First-principles data

When Cu₂HgBrCl₂I (P1, No. 1) is calculated with B1WC (remark: doubtful: it includes the strain energy of another functional's geometry), the energy of mixing ΔE_mix (reference states: Cu₂HgBr₃I and Cu₂HgCl₃I, both in space group P1) is 0.402 meV atom⁻¹.